Computed values

According to PBEsol, Bi replacing Sb in Heusler MgPd2Sb (on 1 of 8 sublattice sites) has a substitution energy of 0.49 eV.
At the r2SCAN level, I replacing Te (site 1 of 3) in trigonal Mo2V2S5Te3 (space group P3m1, trigonal) (on 1 of 9 sublattice sites) (remark: doubtful: it includes the strain energy of another functional's geometry) shows a substitution energy of 0.63 eV.
According to r2SCAN, Zn replacing Ga in tetragonal CuGaSiSe4 (space group I-4, tetragonal) (on 1 of 5 sublattice sites) has a substitution energy of 0.59 eV.
According to optB86b-vdW, Te substituting for At (site 3 of 3) in TaAt4 (space group C2/m) (1 in 24) (remark: doubtful: it includes the strain energy of another functional's geometry) has a substitution energy of 0.89 eV.
According to AM05, Br replacing Cl in rhombohedral Na3InCl6 (space group R-3, rhombohedral) (on 1 of 18 sublattice sites) (remark: doubtful: it includes the strain energy of another functional's geometry) has a substitution energy of 0.35 eV.
At the PET-OMAD-S (machine-learned potential) level, B replacing C (site 3 of 4) in trigonal TaSi3C4 (space group P3m1, trigonal) (on 1 of 16 sublattice sites) shows a substitution energy of 0.97 eV.
At the r2SCAN level, As replacing Pt in cubic PtCu3 (space group Pm-3m, cubic) (on 1 of 8 sublattice sites) shows a substitution energy of 0.58 eV.
At the r2SCAN level, Nb replacing Ti in A15 Ti3Ir (on 1 of 24 sublattice sites) shows a substitution energy of 0.00 eV.
At the PBEsol level, Pt replacing Ag (13-fold site) in tetragonal Ag2Cu (space group P4/nmm, tetragonal) (on 1 of 16 sublattice sites) shows a substitution energy of -0.35 eV.
According to r2SCAN, Cr replacing Mg in hexagonal magnesium diboride (on 1 of 8 sublattice sites) has a substitution energy of -0.58 eV.
According to PBEsol, Sr replacing Ba in cubic Ba2MgUO6 (space group Fm-3m, cubic) (on 1 of 8 sublattice sites) has a substitution energy of 0.29 eV.
At the r2SCAN level, Hg replacing Ag in orthorhombic AgCNS (space group Pnnm, orthorhombic) (on 1 of 8 sublattice sites) shows a substitution energy of 1.21 eV.
According to r2SCAN, Pd replacing Ru in monoclinic La4RuZn2 (space group C2/m, monoclinic) (on 1 of 4 sublattice sites) has a substitution energy of -0.51 eV.
At the LDA level, Re replacing Zr in t-zirconia (on 1 of 16 sublattice sites) (remark: doubtful: it includes the strain energy of another functional's geometry) shows a substitution energy of 8.30 eV.
According to PBEsol, Cd replacing Mg in orthorhombic MgPt3 (space group Cmmm, orthorhombic) (on 1 of 8 sublattice sites) has a substitution energy of 1.23 eV.
According to r2SCAN, Hf substituting for Nb (14-fold site) in Ta2Nb2W7Mo (space group P3m1) (1 in 6) has a substitution energy of 0.51 eV.